According to HSE06 on r2SCAN geometries, a Ga atom (neighbours O at 1.76, 1.77 and 1.80 Å; nearest metal Ga at 3.07 Å; 2.54 Å from the defect) at an O vacancy (charge +2; the missing O was bonded to 1 In, 1 Ga and 1 Zn; nearest metals Zn at 1.9 Å, In at 2.2 Å, Ga at 2.5 Å, Ga at 3.2 Å and Ga at 3.3 Å) in low-density a-InGaZnO4 (ρ = 4.75 g/cm³) (remark: such values missed their lab check; a learned potential made the glass) has a ⁷¹Ga quadrupole coupling constant (C_Q) of 62.8 MHz and a η (EFG) of 0.20.
According to r2SCAN ΔSCF on r2SCAN+rVV10 geometries, an O atom (in a molecule with no bond to the surface; bonded to H and C; accepting 2 H bonds from O, donating an H bond to O) of intact adsorbed EtOH on α-cristobalite SiO2(101) surface with 4.9 single silanol groups per nm² (at a coverage of 0.61/nm²) (remark: not checked against measurements) has a core-level O 1s binding-energy shift (relative to O bonded to H and C in gaseous EtOH) of 0.15 eV, an initial-state part of the O 1s shift (relative to O bonded to H and C in gaseous EtOH) of 1.43 eV and a final-state (screening) part of the O 1s shift (relative to O bonded to H and C in gaseous EtOH) of -1.28 eV.